DFT results

| crystal | system | functional | remark | log10 of the site-normalised net rate (s⁻¹) at 150 °C, parallel reactions not considered | log10 of the site-normalised net rate (s⁻¹) at 250 °C, parallel reactions not considered | log10 of the site-normalised net rate (s⁻¹) at 350 °C, parallel reactions not considered |
|---|---|---|---|---|---|---|
| methylated amorphous SiO₂ with 2.8 Si-CH₃/nm² and 1.4 OH/nm² (model of SiOCH) | reaction O-H* + Ru(EtCp)2 → O-Ru(EtCp)* + EtCpH (Ru(EtCp)2 = bis(ethylcyclopentadienyl)ruthenium) at a full inhibitor layer of butanoic acid (bound by nPrCOOH + OH* → C4H7O2* + H2O; 0.7 per nm²), A = 1.45 nm², P = 10 Pa | transition-state theory on r2SCAN+rVV10 | not checked against measurements; one patch of a glass that a learned potential made; the slab may have a lower form; with estimated vibrations | -25.5 | -19.8 | -15.9 |